Simulation summary

Ag3TaSSe3 [R3m], -1% biaxial strain in the (11-20) plane / DFT (r2SCAN) / directionally averaged hole effective mass (harmonic mean): 0.684 m0 / strain energy per atom: 0.759 meV per atom / average of the two in-plane principal stresses (tension taken as positive): -0.381 GPa
carbon ditelluride (CTe2) [R-3m] / GLLB-SC / directionally averaged hole effective mass (harmonic mean): 0.566 m0
GeSi5 [P2/c], +2% biaxial strain in the (001) plane / GFN1-xTB (tight binding) (remark: doubtful: the gap is so narrow that the bands may be inverted) / directionally averaged hole effective mass (harmonic mean): 0.309 m0
Cd3BeS2Te2 [Pm], (001) in-plane biaxial strain of +1.5%, no out-of-plane cell relaxation / DFT (r2SCAN) / directionally averaged hole effective mass (harmonic mean): 0.298 m0 / strain energy per atom: 3.877 meV per atom / average of the two in-plane principal stresses (tension taken as positive): 1.696 GPa